Simulation summary

CuI + NH3 → CuH(NH2)I (gas phase, oxidative addition) by r²SCAN-D4//ωB97X-D3(BJ) (remark: the same calculation in ωB97M-V missed its lab check on activation energies) => activation enthalpy at 298 K relative to the separated reactants on the triplet surface 200.8 kJ/mol
gas-phase reaction AsH2(tBu) + H2O → AsH2(OH) + isobutane by ωB97M-V//PBE0-D3(BJ) (remark: not checked against measurements; the barrier from the reactants' complex may be much higher) => one-step enthalpic barrier at 298 K, measured from the isolated reactants 265.6 kJ/mol, one-step free-energy barrier at T = 298 K and p = 1 bar, measured from the isolated reactants 308 kJ/mol, one-step free-energy barrier at T = 500 K and p = 1 bar, measured from the isolated reactants 339 kJ/mol, one-step free-energy barrier at T = 700 K and p = 1 bar, measured from the isolated reactants 369 kJ/mol
the gas-phase reaction AsH2(iPr) → AsH + C3H8 by PBE0-D3(BJ)//ωB97M-V (remark: not checked against measurements; the products need a change of spin) => ΔH‡ (298 K), one step 195.5 kJ/mol
gas-phase protolysis Ir(acac)(CO)2 + HCOOH → Ir(HCOO)(CO)2 + Hacac, Hacac: acetylacetone (enol), acac: acetylacetonate by ωB97M-V//ωB97X-D3(BJ) (remark: this method missed its lab check on activation energies; the saddle lies below the separated products; a lower saddle may exist) => activation enthalpy at 298 K relative to the separated reactants on the singlet surface 28.0 kJ/mol
gas-phase reaction Ru(EtCp)Et(CO)2 → Ru(EtCp)H(CO)2 + C2H4 by ωB97M(2)//PBE0-D3(BJ) (remark: not checked against measurements) => ΔH‡ (298 K), one step 200.2 kJ/mol
gas-phase reaction HfI4 + Si(OH)2(OSiH3)2 → Hf(OSi(OH)(OSiH3)2)I3 + HI, second reactant: a molecular model of a geminal silanol; surface modeled: silica by PW6B95-D3(BJ)//ωB97X-D3(BJ) (remark: not checked against measurements; the saddle lies below the separated products; another of the model's groups binds in the highest saddle, which may lie too low) => activation enthalpy at 298 K relative to the separated reactants on the singlet surface -30.8 kJ/mol
gas-phase reaction SiCl3N(C(CH3)(NCH3))(CH3) → CH3NC(CH3)NCH2 + SiHCl3 by RPBE//PBE0-D3(BJ) (remark: the same calculation in ωB97M-V missed its lab check on main-group barriers) => enthalpy of activation at 298 K for a single step 227.6 kJ/mol
gas-phase reaction MoOCl4 + Si(NH2)(OSiH3)3 → MoO(NH2)Cl3 + SiCl(OSiH3)3, second reactant: a molecular model of an amino group on oxide; surface modeled: silicon oxynitride by PBE0-D3(BJ)//ωB97X-D3(BJ) (remark: not checked against measurements) => activation enthalpy at 298 K relative to the separated reactants on the singlet surface 12.5 kJ/mol
gas-phase reaction Si(OMe)4 → SiH(OMe)3 + HCHO by ωB97M(2)//PBE0-D3(BJ) (remark: not checked against measurements) => ΔH‡ (298 K), one step 323.9 kJ/mol
gas-phase reaction Zr(NHMe)(NMe2)3 → ZrH(NMe2)3 + HN=CH2 by r²SCAN-D4//PBE0-D3(BJ) (remark: not checked against measurements; the saddle lies below the separated products) => ΔH‡ (298 K), one step 175.3 kJ/mol
Rh(CH2CHCH2)(CO)2 + CH3CH2I → Rh(CH2CHCH2)(C2H5)I(CO)2 (gas phase, oxidative addition) by ωB97M-V//ωB97X-D3(BJ) (remark: this method missed its lab check on activation energies; backside and radical paths weren't searched) => activation enthalpy at 298 K relative to the separated reactants on the singlet surface 145.1 kJ/mol
the gas-phase ligand exchange AlH(CH3)2 + BCl3 → AlH(CH3)Cl + BCl2CH3 by PW6B95-D3(BJ)//ωB97X-D3(BJ) (remark: not checked against measurements) => activation enthalpy at 298 K relative to the separated reactants on the singlet surface 0.0 kJ/mol
gas-phase reaction SiBr3CH3 → SiBr2CH2 + HBr by CCSD(T)//PBE0-D3(BJ) (remark: the same calculation in ωB97M-V missed its lab check on main-group barriers) => enthalpy of activation at 298 K for a single step 330.2 kJ/mol
the gas-phase ligand exchange Al(CH3CH(CH3)O)(CH3)2 + Si2H6 → AlH(CH3)2 + CH3CH(CH3)OSiH2SiH3 by r²SCAN-D4//ωB97X-D3(BJ) (remark: not checked against measurements; the saddle lies below the separated products) => activation enthalpy at 298 K relative to the separated reactants on the singlet surface -1.8 kJ/mol
ligand-exchange pathway from ZrCl4 + SiH2I2 to ZrCl3I + SiH2ClI in the gas phase by PW6B95-D3(BJ)//ωB97X-D3(BJ) (remark: not checked against measurements) => activation enthalpy at 298 K relative to the separated reactants on the singlet surface 68.3 kJ/mol
gas-phase reaction Y(NEtMe)3 + H2O → Y(NEtMe)2(OH) + HNEtMe by ωB97M(2)//ωB97M-V (remark: not checked against measurements; the saddle lies below the separated products; the reactants first form a complex; the barrier from the reactants' complex may be much higher) => one-step enthalpic barrier at 298 K, measured from the isolated reactants -88.7 kJ/mol
gas-phase reaction MoOCl4 + Si(OH)(CH3)(OSiH3)2 → Mo(OSi(CH3)(OSiH3)2)(OH)Cl4, second reactant: a molecular model of a silanol beside a methyl; surface modeled: a low-k organosilicate by PW6B95-D3(BJ)//ωB97X-D3(BJ) (ωB97X-V for some structures) (remark: not checked against measurements) => activation enthalpy at 298 K relative to the separated reactants on the singlet surface 76.8 kJ/mol
gas-phase protolysis RhCp(CO)2 + HI → RhI(CO)2 + CpH by ωB97M-V//ωB97X-D3(BJ) (remark: this method missed its lab check on activation energies) => activation enthalpy at 298 K relative to the separated reactants on the singlet surface 93.3 kJ/mol
ligand-exchange pathway from WCl6 + AlH(CH3)2 to WHCl5 + Al(CH3)2Cl in the gas phase by PBE0-D3(BJ)//ωB97X-D3(BJ) (remark: not checked against measurements) => activation enthalpy at 298 K relative to the separated reactants on the singlet surface 11.2 kJ/mol
gas-phase reaction InCl2(OMe) → InHCl2 + HCHO by PBE0-D3(BJ) (remark: not checked against measurements) => ΔH‡ (298 K), one step 134.0 kJ/mol, entropy change from reactants to transition state at 298 K and 1 bar, one step -17 J/(mol K)
gas-phase reaction SiH3(NiPr2) → SiH4 + iPrN=CMe2 by r²SCAN-D4//PBE0-D3(BJ) (remark: not checked against measurements) => ΔH‡ (298 K), one step 269.6 kJ/mol
gas-phase reaction ZnCl(NHiPr) → ZnHCl + HN=CMe2 by ωB97M-V//PBE0-D3(BJ) (remark: not checked against measurements) => ΔH‡ (298 K), one step 161.8 kJ/mol, single-step Gibbs free energy barrier at 298 K and 1 bar 165 kJ/mol, single-step Gibbs free energy barrier at 500 K and 1 bar 166 kJ/mol, single-step Gibbs free energy barrier at 700 K and 1 bar 167 kJ/mol
gas-phase oxidative addition NbCp(CO)3 + NH3 → NbH(NH2)Cp(CO)3 by r²SCAN-D4//ωB97X-D3(BJ) (remark: the same calculation in ωB97M-V missed its lab check on activation energies) => activation enthalpy at 298 K relative to the separated reactants on the singlet surface 15.5 kJ/mol
the gas-phase reaction HfCl4 + SiH3OH → Hf(OSiH3)Cl3 + HCl, second reactant: a molecular model of a lone silanol, in its smallest model; surface modeled: silica by CCSD(T)//ωB97X-D3(BJ) (remark: not checked against measurements; its basis overbinds saddles with such heavy atoms, so the barrier is probably too low) => activation enthalpy at 298 K relative to the separated reactants on the singlet surface -9.2 kJ/mol
gas-phase reaction GeBr4 + H2O → GeBr3(OH) + HBr by ωB97M-V//PBE0-D3(BJ) (remark: not checked against measurements; the barrier from the reactants' complex may be much higher) => one-step enthalpic barrier at 298 K, measured from the isolated reactants 95.3 kJ/mol, one-step free-energy barrier at T = 298 K and p = 1 bar, measured from the isolated reactants 136 kJ/mol, one-step free-energy barrier at T = 500 K and p = 1 bar, measured from the isolated reactants 165 kJ/mol, one-step free-energy barrier at T = 700 K and p = 1 bar, measured from the isolated reactants 193 kJ/mol
gas-phase reaction Al(iPr-amd)(C2H5)2 → AlH(iPr-amd)(C2H5) + C2H4, iPr-amd: N,N'-diisopropylacetamidinate by PBE0-D3(BJ) (remark: the same calculation in ωB97M-V missed its lab check on main-group barriers) => enthalpy of activation at 298 K for a single step 206.5 kJ/mol, Eyring activation entropy at 298 K and 1 bar (single step) -19 J/(mol K)
gas-phase protolysis Ir(acac)(CO)2 + CH3OH → Ir(CH3O)(CO)2 + Hacac, Hacac: acetylacetone (enol), acac: acetylacetonate by PBE0-D3(BJ)//ωB97X-D3(BJ) (remark: the same calculation in ωB97M-V missed its lab check on activation energies; the saddle lies below the separated products) => activation enthalpy at 298 K relative to the separated reactants on the singlet surface 64.7 kJ/mol
gas-phase reaction H2O + SiH(NH2)3 → H2 + Si(OH)(NH2)3, second reactant: a molecular model of a hydride on nitride; surface modeled: silicon nitride by PW6B95-D3(BJ)//ωB97X-D3(BJ) (remark: not checked against measurements) => activation enthalpy at 298 K relative to the separated reactants on the singlet surface 117.1 kJ/mol
gas-phase reaction In(vinyl)Cl2 → InHCl2 + C2H2 by ωB97M-V//PBE0-D3(BJ) (remark: not checked against measurements) => ΔH‡ (298 K), one step 254.3 kJ/mol, single-step Gibbs free energy barrier at 298 K and 1 bar 255 kJ/mol, single-step Gibbs free energy barrier at 500 K and 1 bar 255 kJ/mol, single-step Gibbs free energy barrier at 700 K and 1 bar 254 kJ/mol
gas-phase reaction Zr(NEt2)4 + H2O → Zr(NEt2)3(OH) + HNEt2 by r²SCAN-D4//PBE0-D3(BJ) (remark: not checked against measurements; the reactants first form a complex; the barrier from the reactants' complex may be much higher) => one-step enthalpic barrier at 298 K, measured from the isolated reactants -27.0 kJ/mol
gas-phase reaction In(OEt)3 + H2O → In(OH)(OEt)2 + EtOH by CCSD(T)//PBE0-D3(BJ) (remark: not checked against measurements; the saddle lies below the separated products; the reactants first form a complex; the barrier from the reactants' complex may be much higher) => one-step enthalpic barrier at 298 K, measured from the isolated reactants -50.7 kJ/mol
gas-phase reaction cyclo[CHCHCHCHCHCHCHCH] → cyclo[CCHCHCCHCHCHCH] + H2 by RPBE//PBE0-D3(BJ) (remark: the same calculation in ωB97M-V missed its lab check on main-group barriers) => enthalpy of activation at 298 K for a single step 424.6 kJ/mol